Simulation summary

amorphous Ga-Zn-O with Ga:Zn = 1:2, O atom (neighbours Zn at 1.87 Å (which has 3 O), Zn at 2.01 Å (4 O), Zn at 2.03 Å (3 O), Zn at 2.03 Å (5 O); 2.61 Å from the defect) at an O vacancy holding one H (charge +1; as H on metal; the missing O was bonded to 4 Zn; nearest metals Zn at 1.7 Å, Zn at 1.9 Å, Zn at 2.1 Å, Zn at 2.4 Å and Zn at 3.4 Å) by r2SCAN meta-GGA (remark: such values missed their lab check; a learned potential made the glass) => nuclear quadrupole coupling constant C_Q of ¹⁷O -3.29 MHz, asymmetry parameter η of the electric field gradient tensor 0.69
amorphous InGaZnO4, O atom (bonded to 1 Ga and 3 Zn; 2.44 Å from the defect) at an O vacancy with one H 2.4 Å away (charge -1; as H on metal; the missing O was bonded to 3 In and 1 Ga; the metals nearest to the vacant site are Ga at 1.4 Å, In at 1.9 Å, In at 2.1 Å, In at 2.5 Å and Ga at 3.4 Å) by HSE06 on r²SCAN geometries (remark: such values missed their lab check; a learned potential made the glass; it may ionize in a larger cell; metals trap two of the electrons, and in HSE06 such forms are almost never as stable as charge +1) => nuclear quadrupole coupling constant C_Q of ¹⁷O -3.44 MHz
amorphous oxide with a metal composition of In:Ga:Zn = 2:1:3, O atom (bonded to 1 Ga and 3 Zn; 3.24 Å from the defect) at an O vacancy holding one H (charge -1; as H on metal; the missing O was bonded to 3 In; nearest metals In at 2.1 Å, In at 2.6 Å, In at 2.6 Å, Ga at 2.6 Å and Ga at 3.1 Å) by LAK on r²SCAN geometries (remark: such values missed their lab check; a learned potential made the glass; the structure isn't a minimum in HSE06; it may ionize in a larger cell; metals trap two of the electrons, and in HSE06 such forms are almost never as stable as charge +1) => nuclear quadrupole coupling constant C_Q of ¹⁷O -1.22 MHz
amorphous In-Zn-O with In:Zn = 1:5, O atom (neighbours Zn at 1.90 Å (which has 3 O), Zn at 1.94 Å (4 O), Zn at 1.98 Å (4 O), Zn at 2.03 Å (4 O); 3.02 Å from the defect) at an O vacancy (charge 0; the missing O was bonded to 1 In and 3 Zn; nearest metals In at 2.1 Å, Zn at 2.2 Å, Zn at 2.5 Å, Zn at 2.7 Å and Zn at 3.1 Å) by r2SCAN meta-GGA (remark: such values missed their lab check; a learned potential made the glass; it may ionize in a larger cell) => nuclear quadrupole coupling constant C_Q of ¹⁷O 3.33 MHz, asymmetry parameter η of the electric field gradient tensor 0.51
amorphous In-Zn-O with In:Zn = 2:1, O atom (bonded to 2 In and 2 Zn; 3.80 Å from the defect) at an O vacancy holding two H (charge +2; as one H on metal and a hydroxyl; the missing O was bonded to 4 In; nearest metals In at 1.9 Å, In at 2.0 Å, In at 2.4 Å, In at 2.6 Å and In at 3.3 Å) by r2SCAN meta-GGA (remark: such values missed their lab check; a learned potential made the glass; includes a lasting rearrangement of the glass) => nuclear quadrupole coupling constant C_Q of ¹⁷O -2.80 MHz, asymmetry parameter η of the electric field gradient tensor 0.51
amorphous Ga-Zn-O with Ga:Zn = 1:1, O atom (bonded to 2 Ga and 1 Zn; 2.72 Å from the defect) at an O vacancy holding two H (charge 0; as two H on metals; the missing O was bonded to 2 Ga and 1 Zn; nearest metals Ga at 1.7 Å, Ga at 2.0 Å, Zn at 2.4 Å, Zn at 3.0 Å and Zn at 3.3 Å) by HSE06 on r²SCAN geometries (remark: such values missed their lab check; a learned potential made the glass) => nuclear quadrupole coupling constant C_Q of ¹⁷O 4.79 MHz
amorphous In-Ga-O with In:Ga = 1:5, O atom (bonded to 2 In and 1 Ga at 1.87 to 2.13 Å), defect-free, melt-quenched sample 6 by r²SCAN with semicore states (remark: such values missed their lab check; a learned potential made the glass) => nuclear quadrupole coupling constant C_Q of ¹⁷O 4.81 MHz
amorphous In-Ga-O with In:Ga = 1:1, O atom (bonded to 3 Ga at 1.85 to 2.05 Å), defect-free, melt-quenched sample 7 by LAK on r²SCAN geometries (remark: such values missed their lab check; a learned potential made the glass) => nuclear quadrupole coupling constant C_Q of ¹⁷O 4.87 MHz